Calculated properties

bare tetragonal SrTiO3(001), TiO2-ended, ordered monolayer of the phosphonic acid C18H39O3P (R-PO(OH)2 → RPO3H* + H*, R = octadecyl, H* on a surface anion), 2.2 molecules per nm², 2 per cell; rev-vdW-DF2 (remark: this kind of calculation missed its lab check; such tilts were far too large); avg. tail tilt vs. surface normal: 66.5 deg
(111) face of bare nickel, ordered monolayer of the thiol C12H26S (R-SH → RS* + ½ H2, R = dodecyl), surface density 5.5 molecules per nm², 2 in each cell; rev-vdW-DF2 (remark: this kind of calculation missed its lab check; such tilts were far too large; not fully relaxed); avg. tail tilt vs. surface normal: 22.5 deg
bare La2O3(0001) in its hexagonal polymorph, ordered monolayer of the carboxylic acid C9H18O2 (R-COOH → RCOO* + H*, R = octyl, H* on a surface anion), surface density 2.99 molecules per nm², 2 in each cell; rev-vdW-DF2 (remark: this kind of calculation missed its lab check; such tilts were far too large; includes a rearrangement of the surface); avg. tail tilt vs. surface normal: 57.5 deg
bare wurtzite ZnO(10-10), ordered monolayer of the phosphonic acid C11H26NO3P (R-PO(OH)2 → RPO3H* + H*, R = 11-aminoundecyl, H* on a surface anion), 2.39 molecules per nm², 2 per cell; rev-vdW-DF2 (remark: this kind of calculation missed its lab check; such tilts were far too large; protons moved, so the layer isn't quite the equation's product); avg. tail tilt vs. surface normal: 63.5 deg
uncoated AlN(10-10) substrate, ordered monolayer of the carboxylic acid C12H25NO2 (R-COOH → RCOO* + H*, R = 11-aminoundecyl, H* on a surface anion), surface density 4.32 molecules per nm², 2 in each cell; rev-vdW-DF2 (remark: this kind of calculation missed its lab check; such tilts were far too large); avg. tail tilt vs. surface normal: 42 deg
bare rutile SnO2(110), ordered monolayer of the phosphonic acid C11H25O3P (R-PO(OH)2 → RPO3H* + H*, R = undecyl, H* on a surface anion), surface density 3.11 molecules per nm², 2 in each cell; rev-vdW-DF2 (remark: this kind of calculation missed its lab check; sensitive to the slab's thickness; such tilts were far too large; a proton has passed between the heads, so the equation gives their average form); avg. tail tilt vs. surface normal: 56.5 deg
uncoated MgO(100) substrate, ordered monolayer of the carboxylic acid C7H6O2 (R-COOH → RCOO* + H*, R = phenyl, H* on a surface anion), surface density 3.25 molecules per nm², 2 in each cell; rev-vdW-DF2 (remark: this kind of calculation missed its lab check; such tilts were far too large); avg. tail tilt vs. surface normal: 41 deg
bare rutile TiO2(110), ordered monolayer of the alcohol C18H38O (R-OH → RO* + H*, R = octadecyl, H* on a surface anion), surface density 3.49 molecules per nm², 2 in each cell; rev-vdW-DF2 (remark: this kind of calculation missed its lab check; sensitive to the slab's thickness; such tilts were far too large; protons moved, so the layer isn't quite the equation's product); avg. tail tilt vs. surface normal: 53.5 deg
bare CoSi2(111), ending in a Si-Co-Si trilayer, ordered monolayer of the thiol C12H26S (R-SH → RS* + ½ H2, R = dodecyl), 3.28 molecules per nm², 2 per cell; rev-vdW-DF2 (remark: this kind of calculation missed its lab check; such tilts were far too large); avg. tail tilt vs. surface normal: 52.5 deg
bare Au(111), ordered monolayer of the phosphonic acid C11H25O3P (R-PO(OH)2 → RPO3H* + ½ H2, R = undecyl), 3.92 molecules per nm², 2 per cell; rev-vdW-DF2 (remark: this kind of calculation missed its lab check; such tilts were far too large; without the herringbone reconstruction); avg. tail tilt vs. surface normal: 44.5 deg
uncoated NiAl(110) substrate, ordered monolayer of the thiol C6HF5S (R-SH → RS* + ½ H2, R = pentafluorophenyl), surface density 4.33 molecules per nm², 2 in each cell; rev-vdW-DF2 (remark: this kind of calculation missed its lab check; such tilts were far too large); avg. tail tilt vs. surface normal: 3.5 deg
(111) face of bare iridium, ordered monolayer of the thiol C6H6S (R-SH → RS* + ½ H2, R = phenyl), surface density 3.93 molecules per nm², 2 in each cell; rev-vdW-DF2 (remark: this kind of calculation missed its lab check; such tilts were far too large); avg. tail tilt vs. surface normal: 37 deg
(111) face of bare rhodium, ordered monolayer of the alkyne C20H38 (R-C≡CH → RCC* + ½ H2, R = octadecyl), surface density 4.6 molecules per nm², 2 in each cell; rev-vdW-DF2 (remark: this kind of calculation missed its lab check; such tilts were far too large); avg. tail tilt vs. surface normal: 36 deg